Simulation summary

[HSE06] wurtzite aluminium nitride, Ga(Al)–Li(Al) pair, charge -1, spin 1/2, about Cs symmetry, nucleus: N with 3 Al at 1.88 to 1.89 Å and 1 Ga at 1.97 Å, 2.97 Å from the atom with the most spin: a_iso(¹⁴N) = 3.46 MHz, axial part b of the ¹⁴N hyperfine interaction (A∥ = a_iso + 2b) = 2.48 MHz, ¹⁴N nuclear quadrupole coupling constant = 1.10 MHz, η_EFG = 0.03, atomic spin population (Voronoi partitioning) = 0.043 electrons, PAW-sphere s spin population of the atom = 0.002 electrons
[r2SCAN on HSE06 geometries] h-boron nitride (space group P63/mmc, no. 194), N(B)–Va(B) pair, at the measured lattice, charge 0, spin 1/2, about Cs symmetry, nucleus: N with 3 B at 1.44 to 1.49 Å, 2.46 Å from the atom with the most spin (remark: in a test radical the isotropic part was over 25% off the all-electron value): a_iso(¹⁴N) = 10.2 MHz, axial part b of the ¹⁴N hyperfine interaction (A∥ = a_iso + 2b) = 1.57 MHz
[DD-PBE0 on HSE06 geometries] wurtzite gallium mononitride, Ag(Ga) defect, charge -1, spin 1/2, about C3v symmetry, nucleus: N with 4 Ga at 1.96 Å, 5.35 Å from the atom with the most spin: a_iso(¹⁴N) = 5.17 MHz, axial part b of the ¹⁴N hyperfine interaction (A∥ = a_iso + 2b) = 0.44 MHz, ¹⁴N nuclear quadrupole coupling constant = 0.10 MHz, atomic spin population (Voronoi partitioning) = 0.010 electrons